DFT results

According to PBEsol, B1 C2 N1 (No. 17) (-2.4% (010) biaxial strain) has a lowest zone-centre optic mode frequency (negative when imaginary) of 696.1 cm-1 and a relative permittivity εr (electronic contribution, averaged over directions) of 5.616.
According to r²SCAN, Ca2 Cl3 P1 Sn1 (No. 123) (lattice fixed to that of Ca₂SnPBr₃) (remark: doubtful: the k-mesh, or the interpolation on it, may be too coarse) has a N(E) within ~0.2 eV of EF of 0.069 states/eV per atom.
At the PET-MAD-S 1.6+D3(BJ) (machine-learned potential) level, Mo3 S2 Se6 W1 (No. 8) (-4.5% (100) biaxial strain) shows an energy relative to the unstrained structure of 59.03 meV atom⁻¹ and an average in-plane stress (tensile positive) of -10.73 GPa.
At the AM05+U level, MnIn2O4 (Fd-3m) (+0.75% biaxial strain in the (001) plane) shows a net spin moment of 0.0 μ_B/atom.
At the HSE06@PBE level, Hf2 O8 Sn1 Zr1 (No. 1) (+2.4% [001] uniaxial strain) shows a calculated Eg (direct) of 5.397 eV.
At the PBEsol level, Hf1 O6 Pb2 Ti1 (No. 160) (+0.5% (112̄0) biaxial strain) shows a unit cell dimension a of 5.696 angstrom, a c-axis lattice parameter of 14.14 angstrom, a density ρ of 9.279 g cm⁻³, an average nearest-neighbor distance ⟨dNN⟩ of 2.059 angstrom, a shortest Hf nearest-neighbour distance of 2.004 angstrom and a longest center-to-vertex distance in the Hf coordination polyhedron of 2.162 angstrom.
According to SCC-DFTB (tight binding), silver (No. 229) has a N(E) within ~0.2 eV of EF of 0.349 states/eV per atom, an average Fermi velocity of 11.52 10⁵ m/s and an energy relative to the face-centred cubic (fcc) structure of 5.57 meV atom⁻¹.
According to LAK, MgSc7 (P-6m2) (-2.4% biaxial strain in the (0001) plane) has a N(E) within ~0.2 eV of EF of 1.606 states/eV per atom.
According to PBEsol, CoNiGeSi (Pmmm) (at 12 GPa) has an average volume per atom of 11 Å³/atom.
At the MACE-MPA-0+D3(BJ) (machine-learned potential) level, BaPbSn2O6 (Cm) shows an average volume per atom of 14 Å³/atom.
At the HSEsol level, a free-standing 2D crystal of Ge1 Sb2 Se2 Te2 (in-plane εxx = εyy = +3.6%) (remark: doubtful) shows an electron affinity χ of 4.4 eV.
At the PBE level, AlInN2 (Cm) (on the lattice of InGaN2) shows an electron effective mass of 0.13 mₑ.
According to PBEsol, Ti2ZrSi2 (I4/mmm) has a ΔEf of -0.7 eV/atom.
At the PBEsol level, NaSb (P63/mmc) (started as wurtzite) (remark: doubtful) shows an average Fermi velocity of 3.484 10⁵ m/s.
At the PBEsol level, In3 O6 Sc1 (No. 146) (-2.25% equibiaxial strain in (0001), other strain components zero) shows an energy relative to the unstrained structure of 19.46 meV atom⁻¹ and an average in-plane stress (tensile positive) of -11.09 GPa.
According to PET-MAD-S 1.6 (machine-learned potential), B3 Ga2 In1 N6 (No. 156) (P = 3 GPa) has an average volume per atom of 9 Å³/atom.
At the PBEsol level, Ge2 Ni3 Pt1 Si2 (No. 6) (+2% [001] uniaxial strain) shows an average volume per atom of 13 Å³/atom.
At the WC level, O3 Pd1 Sr2 (No. 71) (+1% [001] uniaxial strain) shows an energy relative to the unstrained structure of 1.061 meV atom⁻¹ and a uniaxial stress σ (positive in tension) of 2.381 GPa.
According to PBEsol, Al2 Ga1 In1 N4 (No. 8) (+2.4% [010] uniaxial strain) has an average volume per atom of 12 Å³/atom.
According to r²SCAN, Sr2ZrTiO6 (Pmm2) has a ΔEf of -3.5 eV/atom.
According to MACE-MPA-0 (machine-learned potential), Bi4 O8 Pb1 Sr1 (No. 38) has a ΔEf of -1.5 eV/atom.
According to rSCAN, Cs3AuSe (P63/mmc) has a hole conductivity effective mass (directional harmonic mean) of 3.083 mₑ.
At the EAM (force field) level, Co3 Pd1 Pt2 (No. 123) (remark: without LO-TO splitting) shows a highest optical phonon frequency at Γ of 251 cm-1.
According to PBEsol, Cr1 N2 Ta1 (No. 187) has a net spin moment of 0.2 μ_B/atom.
At the MACE-MPA-0 (machine-learned potential) level, Ga2 Mn3 N2 V3 (No. 115) shows a second-order elastic constant C44 of 66.76 GPa.
At the PBEsol level, Bi1 Fe1 O6 Pb2 (No. 225) (P = 2.5 GPa) (remark: not the ground state) shows a unit cell dimension a of 8.087 angstrom, a density ρ of 9.738 g cm⁻³, an average nearest-neighbor distance ⟨dNN⟩ of 2.087 angstrom, a shortest Bi nearest-neighbour distance of 2.193 angstrom, a longest center-to-vertex distance in the Bi coordination polyhedron of 2.193 angstrom and a volume change of -1.828 %.
At the PBE level, BaTiO3 (Amm2) (-2.4% biaxial strain in the (001) plane) shows a calculated Eg (direct) of 2.257 eV. In the lab, unstrained BaTiO3 (tetragonal, P4mm) shows a smallest direct gap of 3.05 eV (single crystal, 298 K, from k^2 extrapolation, optical absorption edge).
According to PBEsol, a sheet of WMoS4 (+0.75% biaxial strain in its plane) (remark: doubtful) has a hole conductivity effective mass (directional harmonic mean) of 0.476 mₑ.
According to PBEsol, Cd4 Hg1 Te5 (No. 44) (uniaxially strained by +1.5% along [100], zero transverse strain) has an energy relative to the unstrained structure of 1.290 meV atom⁻¹ and a uniaxial stress σ (positive in tension) of 0.943 GPa.
According to PBE, Al2 Bi1 P1 (No. 160) (+1.5% (112̄0) biaxial strain) has a calculated VBM–CBM gap of 0.0 eV.
According to SevenNet-l3i5 (machine-learned potential), Hg1 Mg1 Se2 (No. 156) (P3m1 configuration, 38% heteroatomic pairs) has an average volume per atom of 29 Å³/atom.
At the PBE level, Sr2MnCrO6 (P4/mmm) shows a density ρ of 5.510 g cm⁻³, an average nearest-neighbor distance ⟨dNN⟩ of 2.077 angstrom, a unit cell dimension a of 3.835 angstrom, a c-axis lattice parameter of 7.748 angstrom and an average distance from the Cr site to its 6 nearest neighbors of 1.924 angstrom.